First-principles data

Q: What does PET-MAD (a learned potential) give for O* on the Zr(0001)-supported Hf monolayer with +2.2% applied strain?
A: The oxygen adsorption energy (θ = 1/4 ML) is -7.49 eV, the oxygen adsorption energy for the coverage step from 1/4 to 1/2 ML is -7.04 eV, the energy of adsorption of additional oxygen from 1/2 up to 1 monolayer coverage is -6.55 eV and the O–surface stretching frequency at 1/4 ML is 443 1/cm.

Task: estimate the BEEF-vdW (Quantum ESPRESSO) result for the O/Al(111) system at an applied strain of +5%.
Answer: oxygen adsorption energy (θ = 1/4 ML) -4.18 eV, oxygen adsorption energy for the coverage step from 1/4 to 1/2 ML -4.73 eV, energy of adsorption of additional oxygen from 1/2 up to 1 monolayer coverage -5.21 eV, ΔΦ at 1/4 ML 0.11 eV and O–surface stretching frequency at 1/4 ML 352 1/cm

Task: estimate the the mean of r2SCAN and BEEF-vdW result for the O/Cr(110) system at an applied strain of +1% (remark: unreliable for Cr and the heavier lanthanides).
Answer: oxygen adsorption energy (θ = 1/4 ML) -4.56 eV, oxygen adsorption energy for the coverage step from 1/4 to 1/2 ML -3.84 eV, energy of adsorption of additional oxygen from 1/2 up to 1 monolayer coverage -2.90 eV, ΔΦ at 1/4 ML 0.065 eV, O–surface stretching frequency at 1/4 ML 517 1/cm and energy cost of switching the first and second atomic layers with O on the surface 0.00 eV atom⁻¹

Task: estimate the BEEF-vdW (Quantum ESPRESSO) result for O-covered Rh(111).
Answer: oxygen adsorption energy (θ = 1/4 ML) -1.72 eV, ΔΦ at 1/4 ML 0.76 eV and O–surface stretching frequency at 1/4 ML 458 1/cm

Q: What does PET-MAD (a learned potential) give for O* on the Au(111)-supported Fe monolayer with +2% applied strain?
A: The oxygen adsorption energy (θ = 1/4 ML) is -7.31 eV, the oxygen adsorption energy for the coverage step from 1/4 to 1/2 ML is -4.53 eV, the energy of adsorption of additional oxygen from 1/2 up to 1 monolayer coverage is -5.00 eV and the O–surface stretching frequency at 1/4 ML is 610 1/cm.

Q: What does r2SCAN (VASP, four layers) give for oxygen on Mo(110)?
A: The oxygen adsorption energy (θ = 1/4 ML) is -4.44 eV, the oxygen adsorption energy for the coverage step from 1/4 to 1/2 ML is -4.14 eV, the energy of adsorption of additional oxygen from 1/2 up to 1 monolayer coverage is -3.58 eV, the ΔΦ at 1/4 ML is -0.016 eV and the O–surface stretching frequency at 1/4 ML is 488 1/cm.

Q: What does PET-MAD (a learned potential) give for oxygen on -2%-strained Pt_ML/Pd/Au(111)?
A: The oxygen adsorption energy (θ = 1/4 ML) is -2.34 eV, the oxygen adsorption energy for the coverage step from 1/4 to 1/2 ML is -1.74 eV, the energy of adsorption of additional oxygen from 1/2 up to 1 monolayer coverage is -0.733 eV and the O–surface stretching frequency at 1/4 ML is 392 1/cm.

Task: estimate the PET-MAD (a learned potential) result for oxygen on Hf(0001) at -4% strain.
Answer: oxygen adsorption energy (θ = 1/4 ML) -7.14 eV, oxygen adsorption energy for the coverage step from 1/4 to 1/2 ML -6.78 eV, energy of adsorption of additional oxygen from 1/2 up to 1 monolayer coverage -6.35 eV and O–surface stretching frequency at 1/4 ML 495 1/cm

Task: estimate the HSE06 (VASP) result for oxygen on Os(0001) at +8% strain.
Answer: oxygen adsorption energy (θ = 1/4 ML) -3.01 eV, oxygen adsorption energy for the coverage step from 1/4 to 1/2 ML -1.97 eV, energy of adsorption of additional oxygen from 1/2 up to 1 monolayer coverage -0.898 eV and ΔΦ at 1/4 ML 0.19 eV

Task: estimate the BEEF-vdW (VASP) result for atomic oxygen on the V monolayer supported on Rh/Ir(111) at a strain of +1%.
Answer: oxygen adsorption energy (θ = 1/4 ML) -5.64 eV and ΔΦ at 1/4 ML 0.02 eV

Task: estimate the BEEF-vdW (Quantum ESPRESSO) result for the O-covered Ir–Os–Ir(111) surface under a strain of -4.8%.
Answer: oxygen adsorption energy (θ = 1/4 ML) -1.20 eV, oxygen adsorption energy for the coverage step from 1/4 to 1/2 ML -0.594 eV, ΔΦ at 1/4 ML 0.68 eV and O–surface stretching frequency at 1/4 ML 501 1/cm

Task: estimate the HSE06 (our DFT code, free layers: 2, layers: 4) result for O* on the Ru(0001)-supported Re monolayer with -1% applied strain.
Answer: oxygen adsorption energy (θ = 1/4 ML) -3.29 eV, oxygen adsorption energy for the coverage step from 1/4 to 1/2 ML -3.28 eV and ΔΦ at 1/4 ML 0.05 eV

Task: estimate the HSE06 (VASP) result for O* on the Ir(111)-supported Pt monolayer with +2% applied strain.
Answer: oxygen adsorption energy (θ = 1/4 ML) -0.774 eV, oxygen adsorption energy for the coverage step from 1/4 to 1/2 ML -0.356 eV, energy of adsorption of additional oxygen from 1/2 up to 1 monolayer coverage 0.899 eV and ΔΦ at 1/4 ML 0.60 eV

Q: What does the mean of r2SCAN and BEEF-vdW give for the O/Re(0001) system at an applied strain of -1.3%?
A: The oxygen adsorption energy (θ = 1/4 ML) is -3.47 eV, the oxygen adsorption energy for the coverage step from 1/4 to 1/2 ML is -3.33 eV, the energy of adsorption of additional oxygen from 1/2 up to 1 monolayer coverage is -2.93 eV, the ΔΦ at 1/4 ML is 0.14 eV, the O–surface stretching frequency at 1/4 ML is 560 1/cm and the energy cost of switching the first and second atomic layers with O on the surface is 0.00 eV atom⁻¹.

Task: estimate the r2SCAN (VASP) result for O adsorbed on monolayer Tc on Co/Ru(0001).
Answer: oxygen adsorption energy (θ = 1/4 ML) -3.72 eV, oxygen adsorption energy for the coverage step from 1/4 to 1/2 ML -3.76 eV, energy of adsorption of additional oxygen from 1/2 up to 1 monolayer coverage -3.16 eV, ΔΦ at 1/4 ML -0.09 eV and O–surface stretching frequency at 1/4 ML 523 1/cm

Q: What does r2SCAN (VASP) give for the O/Ir(111) system at an applied strain of -5%?
A: The oxygen adsorption energy (θ = 1/4 ML) is -1.45 eV, the oxygen adsorption energy for the coverage step from 1/4 to 1/2 ML is -0.923 eV, the ΔΦ at 1/4 ML is 0.48 eV and the O–surface stretching frequency at 1/4 ML is 554 1/cm.

Q: What does the mean of r2SCAN and BEEF-vdW give for oxygen on W(110) at +2% strain?
A: The oxygen adsorption energy (θ = 1/4 ML) is -4.21 eV, the oxygen adsorption energy for the coverage step from 1/4 to 1/2 ML is -4.16 eV, the energy of adsorption of additional oxygen from 1/2 up to 1 monolayer coverage is -3.63 eV, the ΔΦ at 1/4 ML is -0.056 eV, the O–surface stretching frequency at 1/4 ML is 490 1/cm and the energy cost of switching the first and second atomic layers with O on the surface is 0.00 eV atom⁻¹.

Q: What does the mean of r2SCAN and BEEF-vdW give for oxygen on Cu(111) at +5.5% strain?
A: The oxygen adsorption energy (θ = 1/4 ML) is -1.81 eV, the oxygen adsorption energy for the coverage step from 1/4 to 1/2 ML is -0.699 eV, the energy of adsorption of additional oxygen from 1/2 up to 1 monolayer coverage is 0.712 eV, the ΔΦ at 1/4 ML is 1 eV and the energy cost of switching the first and second atomic layers with O on the surface is 0.00 eV atom⁻¹.

Q: What does PET-MAD (a learned potential) give for the O/Be(0001) system at an applied strain of +9%?
A: The oxygen adsorption energy (θ = 1/4 ML) is -5.47 eV, the oxygen adsorption energy for the coverage step from 1/4 to 1/2 ML is -6.03 eV, the energy of adsorption of additional oxygen from 1/2 up to 1 monolayer coverage is -6.32 eV and the O–surface stretching frequency at 1/4 ML is 325 1/cm.

Q: What does HSE06 (our DFT code) give for oxygen on Pd(111) at +1.5% strain?
A: The oxygen adsorption energy (θ = 1/4 ML) is -1.29 eV, the oxygen adsorption energy for the coverage step from 1/4 to 1/2 ML is -0.725 eV, the energy of adsorption of additional oxygen from 1/2 up to 1 monolayer coverage is 0.852 eV and the ΔΦ at 1/4 ML is 0.67 eV.

Task: estimate the PET-MAD (a learned potential) result for O adsorbed on monolayer Al on Ag/Pt(111).
Answer: oxygen adsorption energy (θ = 1/4 ML) -5.36 eV, oxygen adsorption energy for the coverage step from 1/4 to 1/2 ML -5.75 eV, energy of adsorption of additional oxygen from 1/2 up to 1 monolayer coverage -6.41 eV and O–surface stretching frequency at 1/4 ML 420 1/cm

Q: What does the mean of r2SCAN and BEEF-vdW give for O* on the Au(111)-supported Pt monolayer with +2% applied strain?
A: The oxygen adsorption energy (θ = 1/4 ML) is -1.73 eV, the oxygen adsorption energy for the coverage step from 1/4 to 1/2 ML is -1.19 eV, the energy of adsorption of additional oxygen from 1/2 up to 1 monolayer coverage is 0.0966 eV, the O–surface stretching frequency at 1/4 ML is 348 1/cm and the energy cost of switching the first and second atomic layers with O on the surface is 0.40 eV atom⁻¹.

Q: What does PET-MAD (a learned potential) give for O* on the Re(0001)-supported Al monolayer with +2% applied strain?
A: The oxygen adsorption energy (θ = 1/4 ML) is -5.56 eV, the oxygen adsorption energy for the coverage step from 1/4 to 1/2 ML is -5.27 eV, the energy of adsorption of additional oxygen from 1/2 up to 1 monolayer coverage is -6.22 eV and the O–surface stretching frequency at 1/4 ML is 349 1/cm.

Q: What does PET-MAD (a learned potential) give for O* on the Ru(0001)-supported Ni monolayer with -2.5% applied strain?
A: The oxygen adsorption energy (θ = 1/4 ML) is -3.66 eV, the oxygen adsorption energy for the coverage step from 1/4 to 1/2 ML is -3.08 eV, the energy of adsorption of additional oxygen from 1/2 up to 1 monolayer coverage is -1.78 eV and the O–surface stretching frequency at 1/4 ML is 437 1/cm.